| Compound | Space group | Theory | Calculated band gap [eV] |
|---|---|---|---|
| Y<sub>3</sub>Cu<sub>5</sub> | No. 63 | r2SCAN | 0.0 |
| RbNa2NbO4 | P21/m | r2SCAN | 4.4 |
| Sr<sub>2</sub>SiTe<sub>2</sub>S<sub>2</sub> | No. 11 | HSE06 | 1.7 |
| HgWO<sub>4</sub> | No. 15 | HSE06 | 3.7 |